Formula & Symmetry & Case & Functional & Remark & Surface energy [J/m2] \\
\hline
orthorhombic BaRh(0 1 0) slab & Cmcm & - & r2SCAN+rVV10 & - & 0.45 \\
CeNiTeO6 & P42nm & (210) surface & r2SCAN+U & may be polar & 1.13 \\
D019 Ti₃Ga(101̄0) slab & P6₃/mmc & - & DFT (PBEsol) & - & 2.11 \\
monoclinic ordered In₀.₇₅Ga₀.₂₅N(3 1 3̄) slab & Cm & - & DFT (r2SCAN) & - & 1.50 \\
LaSc3Te6 & P21/m & (20-1) surface & DFT (r2SCAN) & - & 0.47 \\
monoclinic K₂Ta₃Cl₉(1 1 2̄) slab & C2/m & - & DFT (r2SCAN) & - & 0.15 \\
monoclinic Cu₂HgGeSe₂S₂(0 0 1) slab & C2 & - & DFT (r2SCAN) & - & 0.39 \\
In3AlCl6 & Cmc21 & (110) surface & r2SCAN+rVV10 & - & 0.11 \\
BaCuSi2O6 & I4/mmm & (001) surface & DFT (r2SCAN) & may be polar & 1.38 \\
tetragonal FeCo₃Al₂(1 0 2) slab & P4/mmm & - & r2SCAN+rVV10 & - & 2.87 \\
trigonal ScPt₂In₂(011̄2) slab & P3̄m1 & - & r2SCAN+rVV10 & - & 1.47 \\
hexagonal LuInO₃(213̄0) slab & P6₃cm & - & DFT (r2SCAN) & - & 1.14 \\
perovskite gadolinium indate(1 1 0) slab & - & - & DFT (r2SCAN) & - & 1.48 \\
CdCr2Te4 & Fd-3m & (110) surface & DFT (r2SCAN) & may be polar & 0.54 \\
hexagonal WSi2 & P6222 & (10-12) surface & DFT (r2SCAN) & - & 2.01 \\
monoclinic Na₂MgSiO₄(1 0 0) slab & Pc & - & DFT (r2SCAN) & may be polar & 1.09 \\